When kesterite AZTS is calculated with r²SCAN+SOC, the cell volume per atom is 23.0 A^3/atom.
When RbMoTeO$_{6}$ (P312) (uniaxially strained by +1% along [0001], zero transverse strain) is calculated with DFT (r2SCAN), the average nearest-neighbor distance is 2.065 Å, the minimum first-shell distance around O is 1.948 Å and the first-shell O bond distance (max.) is 1.977 Å.
We ran PBEsol+U on CuZn$_{2}$AlTe$_{4}$ (I-42m) and found that its cell volume per atom is 27.2 A^3/atom.
We ran r²SCAN+rVV10 on 2H-WS2 (P63/mmc) (+1% biaxial strain in the (0001) plane) and found that its calculated E$_{g}$^dir is 1.761 eV. Experimentally, unstrained WS2 (P63/mmc) has a smallest direct gap of 2.0 eV (300 K, A exciton transition energy, exciton binding not added).